First-principles data

C at the Σ7 (21-30) symmetric tilt boundary about [0001] in hcp Ru, segregant areal density 1.64 nm^-2 / r2SCAN (remark: this method missed its lab check) / segregation energy from its most stable site in bulk Ru (negative if bound) (most stable site): -1.30 eV